bare Cu(111), surface Cu atom (bonded to 9 Cu, and to Si of the adsorbate; level with the adsorbate-free surface's top heavy atom; one of 3 alike) beside reacted SiI4 (split into ISi (on Cu) and 3 × I (on Cu)), coverage 1.14 per nm² by r²SCAN on r²SCAN+rVV10 geometries (remark: other products may be lower) -> ground-state Bader charge of Cu -0.14 e, Cu Bader charge (core-hole state, incl. hole charge) 0.39 e